Calculations on the recoil ejection of Hf from the surface of monoclinic-phase HfO2(-111) without adsorbates (kick 25° from the outward normal at a random open azimuth to the Hf atom, which has 6 Hf-O bonds to the surface and lies 0.91 Å below the highest atom, 1.31 nm² cell at 0 K, one trajectory after a recoil of 28.91 eV, the departing fragment being the kicked atoms with any ligands that hung on them, less any that have broken away) with r2SCAN molecular dynamics (remark: may be off, as the trajectory didn't conserve energy well) yield a rise of the departing fragment at 304.28 fs of 6.52 Å and a rise of the departing fragment at 346.73 fs of 7.02 Å.